transition-state theory on optB88-vdW//r2SCAN+rVV10 run on clean TiN (100) facet, (cyclopentadienyl)tris(dimethylamido)zirconium adsorbed on a full inhibitor layer of butanethiol (bound by BuSH → C4H9S* + ½ H2; 5.6 per nm²), 1.78 nm² of surface per supercell (remark: not checked against measurements; the reference layer relaxed to a lower form; with estimated vibrations) finished: log10 of the rate constant of molecular desorption in s⁻¹ (150 °C) = 11.3, log10 of the rate constant of molecular desorption in s⁻¹ (250 °C) = 12.8
transition-state theory on optB88-vdW//r2SCAN+rVV10 run on pristine W(110), HfI4 adsorbed on a full inhibitor layer of pyridine (bound by pyridine → C5H4N* + ½ H2; 4.7 per nm²), less one molecule per cell,, 1.48 nm² of surface per supercell (remark: not checked against measurements; it binds more strongly between the inhibitors; with estimated vibrations) finished: log10 of the rate constant of molecular desorption in s⁻¹ (250 °C) = 9.6, log10 of the rate constant of molecular desorption in s⁻¹ (350 °C) = 11.1
transition-state theory on rev-vdW-DF2//r2SCAN+rVV10 run on amorphous SiO₂ surface bearing 4.1 OH groups per nm², tricarbonyl(trimethylenemethane)ruthenium adsorbed on a full inhibitor layer of octylphosphonic acid (bound by OctPO3H2 + OH* → PC8H18O3* + H2O; 4.1 per nm²), 1.45 nm² of surface per supercell (remark: not checked against measurements; one patch of a glass that a learned potential made; the slab has a lower form; with estimated vibrations) finished: log10 of the rate constant of molecular desorption in s⁻¹ (150 °C) = 12.9
transition-state theory on rev-vdW-DF2//r2SCAN+rVV10 run on bare Cu(111), tricarbonyl(trimethylenemethane)ruthenium adsorbed on a full inhibitor layer of (dimethylamino)dimethyl(octyl)silane (bound by SiMe2(nOct)(NMe2) → SiC12H28N* + ½ H2; 1.3 per nm²), 1.48 nm² cell (remark: not checked against measurements; with estimated vibrations) finished: log10 of the rate constant of molecular desorption in s⁻¹ (150 °C) = 12.8
transition-state theory on optB88-vdW//r2SCAN+rVV10 run on pristine Ru(0001), H2 adsorbed on a full inhibitor layer of 1,3-dimethylimidazol-2-ylidene (bound by IMe → C5H7N2* + ½ H2; 3.8 per nm²), 1.57 nm² of surface per supercell (remark: r2SCAN+rVV10 missed its lab check on layers' densities and losses) finished: log10 of the rate constant of molecular desorption in s⁻¹ (150 °C) = 12.4, log10 of the rate constant of molecular desorption in s⁻¹ (250 °C) = 12.4, log10 of the rate constant of molecular desorption in s⁻¹ (350 °C) = 12.3, log10 of the rate constant of molecular desorption in s⁻¹ (450 °C) = 12.3